Simulation summary

compound; symmetry; case; functional; remark; orientationally averaged effective hole mass (harmonic average) [m0]
Cu2InAlO4; C2/m; (001)-plane biaxial strain: +1%; AM05; doubtful; 2.961